Ta₂Mo₅ (space group I4/mmm); GGA-PBEsol; atomic volume 15.9 Å3/atom
ZnY₂GeN₄ (space group I4̄2m); HSE06; computed energy band gap 1.91 eV
Cu₃GaS₆ (space group Cmmm); MS-B86bl (remark: doubtful: it relaxed to a cell whose proportions differ from the given one's by over 8%); computed energy band gap 0.00 eV
U₂PdC₂ (space group I4/mmm); r²SCAN; net magnetization 0.69 μ_B/atom
Ag₂ZnSnS₂Te₂ (space group Ama2); LDA (remark: doubtful: it includes the strain energy of another functional's geometry); ΔE vs. Fmm2 order 50.45 meV per atom
Sc₄InSnC₂ (space group P6̄m2), at the lattice parameters of Ti₄InSnC₂; WC; density of states N(E) averaged over approximately EF ± 0.2 eV 0.428 states/eV per atom
C₅H₄N₂O₃S₂ (space group P1̄); r2SCAN0; computed energy band gap 4.10 eV
LaBi₄ScO₉ (space group Cm), at the lattice parameters of LaY₄ScO₉; r²SCAN; computed energy band gap 1.95 eV
NaCl (sodium chloride) (space group R3m), -1.5% equibiaxial strain in (112̄0); PBEsol+D3; reciprocal of the direction-averaged inverse hole effective mass 2.109 m0
K₂NiPbO₄ (space group P2/m); GGA-PBEsol; E_f -1.10 eV/atom
AsO₂ (arsenic dioxide) (space group Pmna), at a pressure of 3 GPa; HSE06+D3(BJ); computed energy band gap 0.00 eV
Na₃NO₃Se (space group R3c); MACE-MPA-0 (machine-learned potential); softest optical mode frequency at q = 0 (negative if unstable) 19.31 1/cm